crystal & space group & case & theory & average outward displacement of the defect's nearest neighbors [Å] & maximum host-atom displacement Δr$_{max}$ [Å] \\
\hline
CdHgZn$_{2}$Se$_{4}$ & P3m1, #156 & neutral vacancy on the Se sublattice (next to 1 Cd and 3 Hg), 32-atom cell & PBEsol & -0.266 & 0.762 \\
Ge3SSeTe & P3m1 & neutral S vacancy, 24-atom cell & PBEsol & -0.063 & 0.164 \\
rhombohedral BiFeO3 & R3c & neutral Bi vacancy, 30-atom cell & PBEsol & 0.255 & 0.307 \\
NbMoSSe3 & P3m1 & neutral S vacancy, 24-atom cell & rev-vdW-DF2 & 0.173 & 0.310 \\
MoSiC$_{2}$ & R3m, #160 & neutral C-on-Mo antisite, 28-atom cell & PBEsol & -0.222 & 0.337 \\
ScIn$_{2}$AlO$_{6}$ & R3, #146 & neutral Sc-on-In antisite (site 1 of 2), 40-atom cell & PBEsol & -0.046 & 0.062 \\
gamma-Ge3N4 & Fd-3m & neutral Ge vacancy (4-fold site), 28-atom cell & PBEsol & 0.275 & 0.284 \\
MgZn2-type ZrRu$_{2}$ & - & neutral vacancy on the Ru sublattice (site 2 of 2), 36-atom cell & PBEsol & -0.040 & 0.041 \\
Sc$_{3}$AlN$_{4}$ & C2/m, #12 & neutral vacancy on the Al sublattice, 32-atom cell & PBE & 0.183 & 0.191 \\
Ta$_{2}$NbN$_{3}$ & P$\bar{6}$, #174 & neutral Nb-on-Ta antisite (6-fold site), 36-atom cell & PBE & 0.010 & 0.010 \\
Y$_{2}$Sc$_{3}$AlN$_{6}$ & P3m1, #156 & neutral vacancy on the Y sublattice (site 2 of 2), 36-atom cell & LDA & 0.158 & 0.160 \\
InGaAlAs3 & P3m1 & neutral In-on-Al antisite, 24-atom cell & PBEsol & 0.119 & 0.141 \\
RuCoAl$_{2}$ & P4/mmm, #123 & neutral vacancy on the Co sublattice, 32-atom cell & PBEsol & -0.024 & 0.035 \\
IrCo$_{2}$Ga$_{3}$ & P4/mmm, #123 & neutral vacancy on the Ir sublattice, 24-atom cell & PBEsol & -0.034 & 0.070 \\
HfZr$_{2}$TiSi$_{4}$ & Pm, #6 & neutral Zr-on-Ti antisite, 32-atom cell & r²SCAN & 0.046 & 0.057 \\
GeSi3O8 & Cmmm & neutral O vacancy (site 1 of 3), 24-atom cell & PBE & -0.057 & 0.450 \\
MoAsI & P63mc & neutral I-on-Mo antisite, 24-atom cell & rev-vdW-DF2 & 0.301 & 0.979 \\
PbSn$_{3}$O$_{8}$ & Cmmm, #65 & neutral vacancy on the Sn sublattice (site 2 of 2), 24-atom cell & PBE & 0.069 & 0.102 \\
Mg$_{3}$Cd$_{5}$Se$_{2}$Te$_{6}$ & R3m, #160 & neutral Mg-on-Cd antisite (site 2 of 5), 48-atom cell & LDA & -0.021 & 0.023 \\
InGa5N6 & R3 & neutral Ga vacancy (site 2 of 3), 24-atom cell & PBEsol & 0.188 & 0.203 \\
ordered Hf$_{0.5}$Ti$_{0.5}$CoSb & R3m & neutral point defect V$_{\mathrm{Co}}$ (next to 1 Hf, 4 Sb and 3 Ti), 24 atoms/cell & PBEsol & -0.033 & 0.083 \\
Zn$_{2}$Ga$_{3}$AlO$_{8}$ & R$\bar{3}$m, #166 & neutral vacancy on the Zn sublattice, 28-atom cell & PBEsol & 0.085 & 0.095 \\
CdHgTe$_{2}$ & Cm, #8 & neutral vacancy on the Cd sublattice (site 1 of 3), 36-atom cell & PBEsol & -0.304 & 0.343 \\
MgZn$_{2}$O$_{3}$ & P3m1, #156 & neutral vacancy on the O sublattice (site 4 of 6), 36-atom cell & PBEsol & -0.226 & 0.316 \\
SnGe$_{2}$SeTe$_{2}$ & P3m1, #156 & neutral vacancy on the Ge sublattice (6-fold site), 24-atom cell & PBE & 0.028 & 0.497 \\
BaSrAl8 & C2/m & neutral Al vacancy (site 2 of 3), 30-atom cell & PBE & -0.109 & 0.216 \\
Si$_{2}$N$_{2}$O & Cmc2$_{1}$, #36 & neutral vacancy on the N sublattice, 40-atom cell & PBE & -0.090 & 0.289 \\
Ge5Si & Cm & neutral Ge vacancy (next to 2 Ge and 2 Si), 30-atom cell & PBEsol & -0.380 & 0.443 \\
Ge$_{2}$SbAlTe$_{5}$ & P3m1, #156 & neutral Te-on-Al antisite, 36-atom cell & rev-vdW-DF2 & 0.201 & 0.298 \\
anatase TiO2 & I41/amd & neutral Ti vacancy, 30-atom cell & PBEsol & 0.189 & 0.421 \\
In$_{3}$NAsSb & P3m1, #156 & neutral vacancy on the N sublattice, 24-atom cell & PBE & 0.041 & 0.683 \\
SrPbTi$_{2}$O$_{6}$ & Pmm2, #25 & neutral vacancy on the O sublattice (site 1 of 4), 30-atom cell & PBE & 0.078 & 0.101 \\